ZrSn3S6Se2 (R-3m) by TASK -> theoretical band gap 1.28 eV
KTiF2BrCl (I4/mmm) by SevenNet-0 (machine-learned potential) -> ΔE_f -2.47 eV atom⁻¹
Ga2AlAsSb2 (Imm2), constrained to the Ga2AlPSb2 lattice by HSE06 -> lowest optical-branch frequency at the BZ center (negative for an imaginary mode) 60.06 cm⁻¹
Mo6IrAl (P4/mmm) by PET-MAD-S 1.6 (machine-learned potential) -> lowest optical-branch frequency at the BZ center (negative for an imaginary mode) 101.2 cm⁻¹
In3Al3As2N3Sb (Cm) by r²SCAN -> average distance from As to its 4 nearest neighbors 2.480 Å, average distance from N to its 4 nearest neighbors 2.142 Å
LaPdSi (lanthanum palladium silicide) (P-6m2), uniaxially strained by +1.2% along [1-100] by PET-MAD-S 1.6 (machine-learned potential) -> E_strain 0.734 meV atom⁻¹, σ_uniaxial (tensile > 0) 0.848 GPa
SnZrICl5 (P1) by PET-OMAD-S (machine-learned potential) -> G_VRH 7.36 GPa, polycrystalline Young's modulus (Hill) 18.28 GPa, highest zone-center phonon frequency of the computed cell 322.5 cm⁻¹, mixing energy relative to SnZrCl6 and SnZrI6 in the R-3 structure 3.057 meV atom⁻¹, Poisson's ratio (Voigt–Reuss–Hill average) 0.242, polycrystalline longitudinal sound velocity 2.465 km/s
CsPbGaCl6 (cesium lead gallium chloride) (P312) by HSE06 -> theoretical smallest direct gap 4.785 eV
Cs5AuO2Te (P4/mmm) by r²SCAN -> ΔE_f -1.19 eV atom⁻¹
BaSrBi2S5 (barium strontium bismuth sulfide) (Cm) by WC (remark: doubtful: it includes the strain energy of another functional's geometry) -> ΔE_f -1.13 eV atom⁻¹
cesium hexachloroantimonate (R-3), biaxially strained by +2.4% in the (0001) plane, cell otherwise fixed by r2SCAN+D3(BJ)-ATM -> E_strain 2.775 meV atom⁻¹, average of the two in-plane principal stresses (tension taken as positive) 0.556 GPa
NaAg3Br3I (P4/mmm) by PET-OMAD-S (machine-learned potential) -> Debye temperature Θ_D from the average sound velocity 155.6 K
TaMoAuPt (Pmmm) by LDA -> cell volume per atom 15.6 Å³ per atom
ordered Ba0.75Sr0.25O (Cmmm) by r²SCAN -> lowest optical-branch frequency at the BZ center (negative for an imaginary mode) 63.72 cm⁻¹, mean electronic dielectric constant ε_∞ 3.813, long-wavelength refractive index n_∞ averaged over polarisation directions 1.953
intermetallic MgAgInGa (Cm) by MACE-MPA-0 (machine-learned potential) -> lowest optical-branch frequency at the BZ center (negative for an imaginary mode) 79.96 cm⁻¹
Ca3Mg2Cu2As4 (calcium magnesium copper arsenide) (P-3m1) by HSE06 -> cell volume per atom 21.5 Å³ per atom
Mg2Zn4Se3Te3 (P3m1) by r²SCAN -> theoretical density 4.768 g/cm^3, average nearest-neighbor distance 2.557 Å, lattice parameter along the a axis 4.235 Å, cell parameter along the c axis 20.85 Å, mean distance between the magnesium site and the 4 closest atoms 2.653 Å
Ag5BrI4 (I4/mmm) by LDA (remark: doubtful) -> electron band mass 0.29 m_e
TaAl3 (Pm-3m) by r²SCAN -> theoretical density 6.955 g/cm^3, average nearest-neighbor distance 2.807 Å, lattice parameter along the a axis 3.969 Å, mean distance between the tantalum site and the 12 closest atoms 2.807 Å [measured: TaAl3 (I4/mmm): density 7.02 g/cm³ (298 K)]
intermetallic Ni2AuCu (P4/mmm) by TPSS -> net magnetization 0.19 μB per atom
Al4GaNAs4 (I-4) by PBEsol -> ΔE_f -0.52 eV atom⁻¹
Heusler MnRh2Sn (Fm-3m) by r²SCAN -> theoretical density 10.31 g/cm^3, average nearest-neighbor distance 2.708 Å, lattice parameter along the a axis 6.253 Å, mean distance between the tin site and the 8 closest atoms 2.708 Å [measured: a = 6.252 Å (L21, 298 K)]
Cu3Au-type MnNi3, uniaxially strained by -2% along [001] by HSE06 -> theoretical band gap 0.00 eV [measured: unstrained MnNi3 (ordered fcc, Pm-3m): band gap 0 eV (metallic, no gap)]
BeHF (I2_12_12_1), biaxially strained by -2% in the (100) plane by PBEsol (remark: without LO-TO splitting) -> top zone-centre optical mode 2010 cm⁻¹